DFT results

Crystal & Case & Method & Lowest optical phonon wavenumber at Γ [cm-1] \\
\hline
solid Al2(NMe2)4(Me)2 & hypothetical P21/c molecular crystal with the packing of its Ga counterpart, primitive cell with Z = 4, disorder represented by an ordered model & rev-vdW-DF2 & 23 \\
solid Pr(C2H12B2N)3 (C2H12B2N has SMILES [BH3-][N+]([BH3-])(C)C) & chain structure, space group P21/c, 4 formula units per primitive cell & rev-vdW-DF2 & 24 \\
solid Hf(C6H10NO)2(NEt2)2 (C6H10NO has SMILES CN=C(C)C=C(C)[O-]) & C2/c molecular solid, 2 f.u. in each primitive cell, hypothetical packing borrowed from the analogous zirconium compound & rev-vdW-DF2 & 20 \\